Calculated properties

[MS-B86bl] orthorhombic LuGa2Al4P7 (space group Imm2) (remark: doubtful: it includes the strain energy of another functional's geometry): E_form = -0.6 eV per atom
[r²SCAN] tetragonal Mn2FeIr2CoAl2 (space group P-4m2) (remark: doubtful): E_form = -0.5 eV per atom
[LDA+U] orthorhombic C8H4Cr2O8P2 (space group Cmce): electron effective mass = 3.77 m_0
[GFN1-xTB (tight binding)] rhombohedral Ti3CoS6 (space group R-3) (remark: doubtful: it relaxed to a cell whose proportions differ from the given one's by over 8%): mean atomic volume = 16 Å³/atom